At the r2SCAN+rVV10 level, a surface O atom (bonded to 2 Ta; 1.9 Å below the adsorbate-free surface's top heavy atom) beside the adsorbed product of the step O-H* + O-Ti(NMe2)3* → (O)2Ti(NMe2)2* + HNMe2 (earlier: Ti(NMe2)4 binds at O-H and loses NMe2 as HNMe2) on amorphous Ta$_{2}$O$_{5}$ with a surface OH density of 4.7 nm⁻² (0.79 nm⁻² coverage) (remark: one small patch, and a learned potential made the glass; the surface is metastable, as it has a lower form; the product may have lower forms) shows a min. O-Ta bond distance of 1.88 angstrom and a largest bonded O–Ta distance of 1.93 angstrom.